Simulation summary

Pd4Au3Ga2 (space group C2/m) by r2SCAN meta-GGA → states at Fermi level with spin-orbit coupling 0.28 per eV per atom
monoclinic ScTaNb₂C₄ (space group P2/m) by r2SCAN meta-GGA → states at Fermi level with spin-orbit coupling 0.29 per eV per atom, cohesive energy with spin-orbit coupling 7.59 eV/atom
LaPtGe (space group P-6m2) by r2SCAN meta-GGA → states at Fermi level with spin-orbit coupling 0.68 per eV per atom
tetragonal La₅Au₄Ga (space group P4/mmm) by r2SCAN meta-GGA → states at Fermi level with spin-orbit coupling 0.65 per eV per atom